Simulation summary

1. La2AsSe (Pmmn): BEEF-vdW electronic density of states near the Fermi level (within about 0.4 eV) 0.496 states/eV per atom
2. TiTaC2 (R-3m), manganese at the tantalum position (site 1 of 2), with 8.33% manganese: GGA-PBEsol electronic density of states near the Fermi level (within about 0.4 eV) 0.296 states/eV per atom, spin polarisation in the vicinity of the Fermi level 0.01 %, net spin magnetic moment per cell 2.091 μB, maximum local spin moment 2.074 μB
3. Y9In3O2 (P-3m1), neutral oxygen vacancy, 28 atoms per supercell: vdW-DF-cx electronic density of states near the Fermi level (within about 0.4 eV) 0.885 states/eV per atom
4. AuCu6Sn5 (P-6m2): BEEF-vdW electronic density of states near the Fermi level (within about 0.4 eV) 0.371 states/eV per atom
5. Ba3Rh7B2 (C2/m), neutral boron vacancy, 36 atoms per supercell: GGA-PBEsol electronic density of states near the Fermi level (within about 0.4 eV) 0.972 states/eV per atom
6. Sc3ZnAl3Ge2 (P31m), neutral aluminum self-interstitial, 27 atoms per supercell: r²SCAN electronic density of states near the Fermi level (within about 0.4 eV) 0.435 states/eV per atom
7. Hf2Zr2Al3 (P6/mmm): MS-B86bl electronic density of states near the Fermi level (within about 0.4 eV) 0.564 states/eV per atom
8. MnGaAl (P4_2/mmc), neutral manganese antisite on the aluminum site, 24 atoms per supercell: GGA-PBEsol electronic density of states near the Fermi level (within about 0.4 eV) 0.704 states/eV per atom, spin polarisation in the vicinity of the Fermi level 7.79 %, maximum local spin moment 2.789 μB
9. Cu3Ag3Al2 (Pmm2): N12 electronic density of states near the Fermi level (within about 0.4 eV) 0.294 states/eV per atom
10. Sc8As3Te4S (R-3m), neutral interstitial hydrogen atom, 32 atoms per supercell: GGA-PBEsol electronic density of states near the Fermi level (within about 0.4 eV) 0.427 states/eV per atom
11. Ti4V2C3N3 (P3m1), neutral carbon antisite on the nitrogen site (site 3 of 3), 48 atoms per supercell: HSEsol electronic density of states near the Fermi level (within about 0.4 eV) 0.320 states/eV per atom
12. Hf2CN (R3m): optB88-vdW electronic density of states near the Fermi level (within about 0.4 eV) 0.337 states/eV per atom
13. Sr6Zn5Al (P2/m), gallium at the aluminum position, 1 in every 4 substituted: GGA-PBEsol electronic density of states near the Fermi level (within about 0.4 eV) 0.673 states/eV per atom
14. ScFe2Al4 (I4/mmm), neutral scandium antisite on the aluminum site, 28 atoms per supercell: r²SCAN electronic density of states near the Fermi level (within about 0.4 eV) 0.517 states/eV per atom, spin polarisation in the vicinity of the Fermi level -8.62 %, net spin magnetic moment per cell 14.89 μB, maximum local spin moment 2.260 μB
15. TiMoCoAl (F-43m), manganese at the molybdenum position, 1 in every 8 substituted: r²SCAN electronic density of states near the Fermi level (within about 0.4 eV) 0.548 states/eV per atom, spin polarisation in the vicinity of the Fermi level 16.75 %, net spin magnetic moment per cell 32.58 μB, maximum local spin moment 3.653 μB
16. kappa-Co3AlC, silicon at the aluminum position, with 25% silicon: SOGGA electronic density of states near the Fermi level (within about 0.4 eV) 0.705 states/eV per atom
17. MgYSn2 (I-42m): LDA electronic density of states near the Fermi level (within about 0.4 eV) 0.294 states/eV per atom
18. Ca2Ir3RhP4 (C222), sulfur at the phosphorus position (site 1 of 3), 1 in every 12 substituted: HSE06 electronic density of states near the Fermi level (within about 0.4 eV) 0.287 states/eV per atom
19. La2Pd4AgSi3 (P-4m2), Al substituting for Si (4-fold site), 1 in 12: HSE06 electronic density of states near the Fermi level (within about 0.4 eV) 0.456 states/eV per atom
20. BaRh2SnAs (I4mm), antimony at the arsenic position, 1 in every 5 substituted: r2SCAN+SOC electronic density of states near the Fermi level (within about 0.4 eV) 0.488 states/eV per atom
21. Ti4MoRu3 (P4/mmm): HSE06 electronic density of states near the Fermi level (within about 0.4 eV) 0.449 states/eV per atom
22. ZrNi2Al5 (C2/m): LDA electronic density of states near the Fermi level (within about 0.4 eV) 0.303 states/eV per atom
23. LaFeAl11 (P-1), neutral aluminum self-interstitial, 26 atoms per supercell: TASK electronic density of states near the Fermi level (within about 0.4 eV) 0.393 states/eV per atom
24. CaNiGa6 (P4/mmm): GGA-PBEsol (remark: doubtful: the average over energy may be far from the value at the Fermi level itself, and can even change the other way) electronic density of states near the Fermi level (within about 0.4 eV) 0.278 states/eV per atom